an optimally tuned hybrid (PBE-based) run on ilmenite-type ZnTiO3 finished: SR exact-exchange weight from optimal tuning = 22.1 %, spatial spread of the Wannier orbital on which the hybrid functional is tuned = 1.08 Å²
an optimally tuned hybrid (PBE-based) run on Ag2ZnSnS4 (I-42m) finished: SR exact-exchange weight from optimal tuning = 26.7 %, spatial spread of the Wannier orbital on which the hybrid functional is tuned = 2.10 Å²
an optimally tuned hybrid (PBE-based) run on Cd2B2O5 (P-1) finished: SR exact-exchange weight from optimal tuning = 31.4 %, spatial spread of the Wannier orbital on which the hybrid functional is tuned = 0.94 Å²
an optimally tuned hybrid (PBE-based) run on NaBiTe2 (R-3m) finished: SR exact-exchange weight from optimal tuning = 23.4 %, spatial spread of the Wannier orbital on which the hybrid functional is tuned = 4.47 Å²
an optimally tuned hybrid (PBE-based) run on Cu3TaTe4 (P-43m) finished: SR exact-exchange weight from optimal tuning = 25.8 %, spatial spread of the Wannier orbital on which the hybrid functional is tuned = 3.24 Å²
an optimally tuned hybrid (PBE-based) run on LiSrAs (Pnma) finished: SR exact-exchange weight from optimal tuning = 31.0 %, spatial spread of the Wannier orbital on which the hybrid functional is tuned = 3.51 Å²
an optimally tuned hybrid (PBE-based) run on Zn2InSbO6 (R3) finished: SR exact-exchange weight from optimal tuning = 24.4 %, spatial spread of the Wannier orbital on which the hybrid functional is tuned = 1.02 Å²
an optimally tuned hybrid (PBE-based) run on Ba2ZnSi2O7 (C2/c) finished: SR exact-exchange weight from optimal tuning = 32.5 %, spatial spread of the Wannier orbital on which the hybrid functional is tuned = 1.19 Å²